Computed values

[r2SCAN] tetragonal BaCu2GaGe (P4/nmm): interband ε2 (3 eV) = 8.2, interband ε2 (5 eV) = 6.2
[r2SCAN+rVV10] monoclinic TiSbS4 (P2/m): interband ε2 (0.5 eV) = 0.03, interband ε2 (0.75 eV) = 0.44, interband ε2 (1 eV) = 3.1, interband ε2 (1.25 eV) = 11, interband ε2 (1.5 eV) = 10, interband ε2 (2 eV) = 5.8
[r2SCAN] orthorhombic SrRhAl4 (Pmma): interband ε2 (0.5 eV) = 21, interband ε2 (0.75 eV) = 12, interband ε2 (1 eV) = 10, interband ε2 (1.25 eV) = 13, interband ε2 (1.5 eV) = 21, interband ε2 (2 eV) = 26
[r2SCAN] ZrPtSi2 (Cmcm): interband ε2 (3 eV) = 14, interband ε2 (5 eV) = 9.6
[r2SCAN] orthorhombic ScIr2Si (Cmcm): interband ε2 (0.5 eV) = 85, interband ε2 (0.75 eV) = 52, interband ε2 (1 eV) = 38, interband ε2 (1.25 eV) = 26, interband ε2 (1.5 eV) = 17, interband ε2 (2 eV) = 16
[r2SCAN] BaRh2SnP (I4mm): interband ε2 (3 eV) = 12, interband ε2 (5 eV) = 5.6
[r2SCAN] monoclinic LiVTe2 (C2/m): interband ε2 (0.5 eV) = 7.9, interband ε2 (0.75 eV) = 11, interband ε2 (1 eV) = 10, interband ε2 (1.25 eV) = 4.6, interband ε2 (1.5 eV) = 3.8, interband ε2 (2 eV) = 5.7
[r2SCAN+rVV10] PdAu2Sb6 (P-31m): interband ε2 (0.5 eV) = 108, interband ε2 (0.75 eV) = 71, interband ε2 (1 eV) = 54, interband ε2 (1.25 eV) = 45, interband ε2 (1.5 eV) = 33, interband ε2 (2 eV) = 30
[r2SCAN] monoclinic Zr4Au2In5 (P2/m): interband ε2 (0.5 eV) = 60, interband ε2 (0.75 eV) = 41, interband ε2 (1 eV) = 33, interband ε2 (1.25 eV) = 27, interband ε2 (1.5 eV) = 26, interband ε2 (2 eV) = 22
[r2SCAN] tetragonal Hf2Zr (I4/mmm): interband ε2 (0.5 eV) = 31, interband ε2 (0.75 eV) = 25, interband ε2 (1 eV) = 31, interband ε2 (1.25 eV) = 29, interband ε2 (1.5 eV) = 23, interband ε2 (2 eV) = 14
[r2SCAN] AgAuSe2 (C2/m): interband ε2 (0.5 eV) = 0.00, interband ε2 (0.75 eV) = 0.65, interband ε2 (1 eV) = 9.4, interband ε2 (1.25 eV) = 20, interband ε2 (1.5 eV) = 28, interband ε2 (2 eV) = 17
[r2SCAN] trigonal BaLaPd2Ga2 (P-3m1): interband ε2 (0.5 eV) = 68, interband ε2 (0.75 eV) = 58, interband ε2 (1 eV) = 33, interband ε2 (1.25 eV) = 19, interband ε2 (1.5 eV) = 14, interband ε2 (2 eV) = 8.0
[r2SCAN] orthorhombic BaCaSn3 (Cmcm): interband ε2 (3 eV) = 12, interband ε2 (5 eV) = 6.2
[r2SCAN] monoclinic Ta5Mo2 (C2/m): interband ε2 (0.5 eV) = 106, interband ε2 (0.75 eV) = 54, interband ε2 (1 eV) = 31, interband ε2 (1.25 eV) = 22, interband ε2 (1.5 eV) = 18, interband ε2 (2 eV) = 20
[r2SCAN] Y3Ga2Al7 (Cmmm): interband ε2 (3 eV) = 20, interband ε2 (5 eV) = 6.6
[r2SCAN] LaMg2SnGe (I4mm): interband ε2 (0.5 eV) = 32, interband ε2 (0.75 eV) = 28, interband ε2 (1 eV) = 23, interband ε2 (1.25 eV) = 14, interband ε2 (1.5 eV) = 15, interband ε2 (2 eV) = 19